2H-WS2 in P63/mmc, Ta on W's site, 2H polytype, at the measured lattice, charge -1
functional: DFT-r2SCAN
remark: such values missed their lab check, which had only other elements
initial-state EB(defective) − EB(pristine) for S 2p, averaged over 6 atoms 2.4 Å from the defect center: -0.76 eV
initial-state EB(defective) − EB(pristine) for W 4f, averaged over 6 atoms 3.2 Å from the defect center: -0.53 eV
initial-state EB(defective) − EB(pristine) for S 2p, averaged over 3 atoms 4.0 Å from the defect center: -0.42 eV